DFT results

1. a 5-layer stack of BN in Ab Bc Ab Ca Ac stacking, sites lettered from the bottom, anions in capitals: rev-vdW-DF2 with spin-orbit coupling (remark: not checked against measurements) conduction band minimum relative to the vacuum above (at M) -1.912 eV, share of the conduction band minimum on layer 1 from the bottom 8 %, share of the conduction band minimum on layer 2 from the bottom 49 %, share of the conduction band minimum on layer 3 from the bottom 27 %, share of the conduction band minimum on layer 4 from the bottom 14 %, share of the conduction band minimum on layer 5 from the bottom 2 %
2. 5-layer stack of MoS2 in AbA CaC AbA BcB CaC stacking, atomic planes listed from the bottom, A/B/C for anions and a/b/c for cations: r2SCAN+rVV10 (remark: not checked against measurements) conduction band minimum relative to the vacuum above (at K) -4.555 eV, share of the conduction band minimum on layer 1 from the bottom 0.00 %, share of the conduction band minimum on layer 2 from the bottom 100 %, share of the conduction band minimum on layer 3 from the bottom 0.00 %, share of the conduction band minimum on layer 4 from the bottom 0.00 %, share of the conduction band minimum on layer 5 from the bottom 0.00 %
3. van der Waals stack of 5 WS2 sheets in the order AbA, BcB, AbA, BaB, AbA, atomic planes listed from the bottom, A/B/C for anions and a/b/c for cations: r2SCAN+rVV10 (remark: not checked against measurements) conduction band minimum relative to the vacuum above (at 0.53 of the way from Γ to K) -4.075 eV, share of the conduction band minimum on layer 1 from the bottom 4 %, share of the conduction band minimum on layer 2 from the bottom 12 %, share of the conduction band minimum on layer 3 from the bottom 33 %, share of the conduction band minimum on layer 4 from the bottom 37 %, share of the conduction band minimum on layer 5 from the bottom 15 %